Simulation summary

With PBEsol, we obtain for HfPt2 in I4/mmm, no. 139 a calculated E_gap of 0.0 eV.
With DD-PBE0, we obtain for C3Ca2 in Pnnm, no. 58 a calculated E_gap of 2.6 eV.
Calculations on CdMgP4Si2 in I-4, no. 82 ((001) biaxial strain, ε = -1.2%) with HISS yield a calculated E_gap of 2.5 eV.
Calculations on BaCl2 in P-62m, no. 189 with TASK yield a calculated E_gap of 6.7 eV.
Calculations on As2CsNa3Rb2 in R-3m, no. 166 with LDA yield a calculated E_gap of 0.2 eV.
Calculations on Sr2BN2H in R-3m (on the lattice of Ba2BN2H) with M06-SX yield a calculated E_gap of 3.5 eV.
Calculations on O5PbTi2 in Pmmn, no. 59 (P = 1.5 GPa) with GW (G0W0 from PBE) yield a calculated E_gap of 4.3 eV.
With DD-r²SCANH, we obtain for CN in Pnnm, no. 58 ((010)-plane biaxial strain: +1%, cell clamped out of plane) a calculated E_gap of 5.6 eV.
With RS-DDH, we obtain for LiNa3O4Sr2 in Cm, no. 8 ((100) biaxial strain, ε = +2%) a calculated E_gap of 5.6 eV.
Calculations on AsMg2N3 in Cmc2_1, no. 36 with M08-SO yield a calculated E_gap of 6.6 eV.
Calculations on Ca6Se8Zr in Fm-3m, no. 225 ((111) biaxial strain, ε = +1.2%) with HISS yield a calculated E_gap of 2.9 eV.
With HSE06, we obtain for MgCd2Zn2S5 in Imm2 (+1% biaxial strain in the (001) plane) a calculated E_gap of 2.8 eV.
With HSE12s, we obtain for Cu2HfPt in P4/mmm, no. 123 a calculated E_gap of 0.0 eV.
With WC, we obtain for AlN3Sc2 in I4/mmm, no. 139 ((001) biaxial strain, ε = +1%) a calculated E_gap of 0.2 eV.
With HSE06, we obtain for Ba2HfS2Se2 in I4/mmm, no. 139 ((001) biaxial strain, ε = +2.4%) a calculated E_gap of 1.4 eV.
Calculations on Al3GaSSe2Te in Pm, no. 6 with rev-vdW-DF2 yield a calculated E_gap of 1.1 eV.
Calculations on FHfN in R-3m, no. 166 with optB88-vdW yield a calculated E_gap of 2.6 eV.
Calculations on Au5Sn2 in P4/mmm with r2SCAN yield a calculated E_gap of 0.0 eV.
Calculations on YZn3Ru2 in Cmmm with HSE06 yield a calculated E_gap of 0.0 eV.
With HSE06, we obtain for Al2Fe7 in P-3m1, no. 164 ((0001) biaxial strain, ε = +1.2%) a calculated E_gap of 0.0 eV.
Calculations on AlMgNiRu in F-43m, no. 216 with HISS yield a calculated E_gap of 0.0 eV.
When CdSe (F-43m) is measured, the band gap is 1.7 eV (zincblende, 300 K). Calculations on zinc-blende CdSe in F-43m with PBE0 yield a calculated E_gap of 1.9 eV.
With PBEsol, we obtain for RbCd2BO3BrCl in R3 a calculated E_gap of 2.6 eV.
With HSE06, we obtain for GaGeLiS3Se in P1, no. 1 a calculated E_gap of 3.6 eV.